| Crystal | Case | Method | Remark | Initial-state Zn 1s core-level binding energy shift relative to the Zn average in the defect-free film [eV] | Zn 1s binding energy shift in the initial-state approximation, relative to the same atom without the defect [eV] |
|---|---|---|---|---|---|
| non-crystalline In-Zn oxide of metal composition In:Zn = 1:5 | Zn atom (neighbours O at 1.94, 1.95 and 1.99 Å; H at 1.63 Å; nearest metal Zn at 3.00 Å; 1.64 Å from the defect) at an O vacancy holding two H (charge 0; as two H on metals; the missing O was bonded to 4 Zn; nearest metals Zn at 1.9 Å, Zn at 1.9 Å, Zn at 2.3 Å, Zn at 2.4 Å and Zn at 3.1 Å) | r2SCAN | not checked against measurements; a learned potential made the glass; with the core hole its sign may differ | 0.13 | 0.38 |
| non-crystalline In-Zn oxide of metal composition In:Zn = 1:3 | Zn atom (bonded to 4 O; 3.95 Å from the defect) at an O vacancy holding two H (charge 0; as two H on metals; the missing O was bonded to 3 In and 1 Zn; nearest metals In at 1.7 Å, Zn at 2.3 Å, In at 2.4 Å, In at 2.7 Å and In at 3.6 Å) | r2SCAN | not checked against measurements; a learned potential made the glass; with the core hole its sign may differ | -0.04 | -0.03 |
| non-crystalline Ga-Zn oxide of metal composition Ga:Zn = 1:2 | Zn atom (bonded to 4 O; 3.62 Å from the defect) at an O vacancy (charge +2; the missing O was bonded to 3 Zn; nearest metals Zn at 2.1 Å, Zn at 2.7 Å, Zn at 2.7 Å, Ga at 3.2 Å and Zn at 3.3 Å) | r2SCAN | not checked against measurements; a learned potential made the glass; includes a lasting rearrangement of the glass; without the cell's charged background, about 0.2 eV higher per unit of positive charge; with the core hole its sign may differ | -0.05 | 0.51 |
| amorphous mixed oxide of indium, gallium and zinc in the atomic proportions 1:1:2 | Zn atom (bonded to 5 O; 3.68 Å from the defect) at an O vacancy holding one H (charge +1; as H on metal; the missing O was bonded to 2 Ga and 1 Zn; nearest metals Ga at 1.8 Å, Zn at 2.2 Å, Ga at 2.9 Å, Zn at 3.1 Å and Zn at 3.2 Å) | r2SCAN | not checked against measurements; a learned potential made the glass; includes a lasting rearrangement of the glass; without the cell's charged background, about 0.2 eV higher per unit of positive charge; with the core hole its sign may differ | -0.34 | -0.09 |
| amorphous mixed oxide of indium, gallium and zinc in the atomic proportions 1:3:6 | Zn atom (bonded to 4 O; 3.70 Å from the defect) at an O vacancy with one H 2.5 Å away (charge -1; as H on metal; the missing O was bonded to 1 Ga and 2 Zn; the metals nearest to the vacant site are Zn at 1.3 Å, Ga at 1.7 Å, Ga at 2.8 Å, Zn at 2.9 Å and Zn at 3.4 Å) | r2SCAN | not checked against measurements; a learned potential made the glass; metals trap two of the electrons, and in HSE06 such forms are almost never as stable as charge +1; without the cell's charged background, about 0.2 eV higher per unit of positive charge; with the core hole its sign may differ | -0.07 | -0.25 |
| non-crystalline Ga-Zn oxide of metal composition Ga:Zn = 5:1 | Zn atom (bonded to 5 O; 3.14 Å from the defect) at an O vacancy (charge +2; the missing O was bonded to 3 Ga; nearest metals Ga at 2.2 Å, Ga at 2.5 Å, Ga at 2.6 Å, Ga at 3.1 Å and Zn at 3.1 Å) | r2SCAN | not checked against measurements; a learned potential made the glass; without the cell's charged background, about 0.2 eV higher per unit of positive charge; with the core hole its sign may differ | 0.11 | -0.16 |
| amorphous In-Ga-Zn oxide (In:Ga:Zn = 1:2:1) | Zn atom (bonded to 3 O; to 4 O without the defect; 2.33 Å from the defect) at an O vacancy holding one H (charge +1; as H on metal; the missing O was bonded to 1 In, 1 Ga and 1 Zn; nearest metals Ga at 1.8 Å, Zn at 2.3 Å, In at 2.6 Å, Ga at 3.2 Å and Zn at 3.3 Å) | r2SCAN | not checked against measurements; a learned potential made the glass; without the cell's charged background, about 0.2 eV higher per unit of positive charge; with the core hole its sign may differ | 0.99 | 0.93 |
| non-crystalline Ga-Zn oxide of metal composition Ga:Zn = 1:5 | Zn atom (bonded to 4 O; 3.84 Å from the defect) at an O vacancy (charge 0; the missing O was bonded to 1 Ga and 2 Zn; nearest metals Zn at 1.6 Å, Zn at 1.6 Å, Ga at 2.4 Å, Zn at 2.7 Å and Zn at 2.8 Å) | r2SCAN | not checked against measurements; a learned potential made the glass; with the core hole its sign may differ | -0.12 | 0.10 |